{"formula": "solid V2(C8H6)(C5H5)2 (C8H6 has SMILES C1=CC2=CC=CC2=C1)", "case": "crystal of discrete molecules packed in P21/c, 4 f.u. in the primitive cell", "xc": "rev-vdW-DF2", "remark": "the crystal's bond lengths may be wrong, to judge by measurements", "ρ [g/cm³]": 1.672, "lattice parameter along the unique axis [Å]": 7.694}
{"formula": "cubic Cu", "sg": "Fm-3m", "case": "Ag randomly substituted for Cu, defect-to-lattice-site ratio 12.0:100", "xc": "DFT (PBEsol)", "ρ [g/cm³]": 9.54, "volume change relative to the perfect crystal with the same number of lattice sites (uncertainty at least 0.5 percentage points) [%]": 6.5}